Mg2CaAs2 [P-3m1]; r2SCAN; C33 96.55 GPa; C44 43.60 GPa; Hill-averaged Poisson ratio 0.204; polycrystalline longitudinal elastic wave velocity v_l 5.685 km/s; speed of sound (shear waves, polycrystal) 3.468 km/s; Debye temperature from elastic constants 399.3 K
NbCs3O8 [I-42m]; SevenNet-0 (machine-learned potential); average volume per atom 20.4 Å³/atom
Sn4S5Se3, sheet, +1.2% biaxial strain in its plane; PBEsol; average nearest-neighbor distance ⟨d_NN⟩ 2.612 Å; thickness excluding van der Waals radii 3.337 Å; shortest bond length from Sn to its first coordination sphere 2.572 Å; longest Sn–X distance (X = first-shell neighbor) 2.712 Å
MoCr3O12 [P4]; PBE; mass per unit volume 3.179 g/cm3; average nearest-neighbor distance ⟨d_NN⟩ 1.699 Å; lattice parameter along the a axis 4.807 Å; c-axis length 10.04 Å; average Cr-site bond length (5 nearest neighbors) 1.757 Å